beta-Ga2O3 [C2/m], Pd substitutional on Ga (Pd_Ga), charge -1, spin 1, on the Ga site with 6 O at a mean 2.00 Å, about Cs symmetry, nucleus: Ga with 6 O at 1.95 to 2.10 Å, 3.1 Å from the atom with the most spin, mean of 2 alike by DD-PBE0 on HSE06 geometries (remark: the isotropic part lacks core polarization) -> ⁶⁹Ga isotropic hyperfine coupling -9.47 MHz, anisotropic part (A∥ − a_iso)/2 of the ⁶⁹Ga hyperfine interaction 0.35 MHz
zinc-blende GaAs, Pt substitutional on Ga (Pt_Ga), charge 0, spin 3/2, about Td symmetry, nucleus: Ga with 4 As at 2.45 to 2.46 Å, 3.99 Å from the atom with the most spin, mean of 12 alike by hybrid DFT (HSE06) (remark: the ground state is unsure; the isotropic part lacks core polarization) -> ⁶⁹Ga isotropic hyperfine coupling 16.8 MHz, anisotropic part (A∥ − a_iso)/2 of the ⁶⁹Ga hyperfine interaction 2.22 MHz
α-GaN, K substitutional on Ga (K_Ga), charge -1, spin 1/2, about Cs symmetry, nucleus: Ga with 4 N at 1.94 to 1.95 Å, 3.27 Å from the atom with the most spin by PBEsol on HSE06 geometries (remark: the isotropic part lacks core polarization) -> ⁶⁹Ga isotropic hyperfine coupling -6.72 MHz, anisotropic part (A∥ − a_iso)/2 of the ⁶⁹Ga hyperfine interaction 0.45 MHz
zinc-blende GaP [F-43m], Au substitutional on Ga (Au_Ga), charge +1, spin 3/2, about Td symmetry, nucleus: Ga with 4 P at 2.36 Å, 7.7 Å from the atom with the most spin, mean of 12 alike by hybrid DFT (HSE06) (remark: the ground state is unsure; the isotropic part lacks core polarization) -> ⁶⁹Ga isotropic hyperfine coupling 0.68 MHz, anisotropic part (A∥ − a_iso)/2 of the ⁶⁹Ga hyperfine interaction 0.63 MHz